We ran transition-state theory on r2SCAN+rVV10 (no better than guessing on published processes) on the initial uptake of (2,4-dimethylpentadienyl)(ethylcyclopentadienyl)ruthenium after the inhibitor butanal (100 Pa; a layer with a one-molecule gap in each cell wherever it stays) on clean TiN(100) vs. a-SiO2 with 4.1 OH/nm² (under 10 Pa of precursor) (remark: this method missed its lab check on sticking probabilities; first steps on ideal surfaces, not a film's selectivity; one patch of a glass that a learned potential made; the limits are for a further step that takes 1 s or no time; the slab has a lower form; this approach missed its lab check on selectivity; uptake on SiO2 is rough; uptake on TiN(100) may be too low) and found that its lower bound of log10 of the TiN(100)-to-SiO2 uptake-rate ratio at 150 °C is -54.6 and its upper limit of log10 of the uptake rate on TiN(100) over that on SiO2 at 150 °C is -46.9.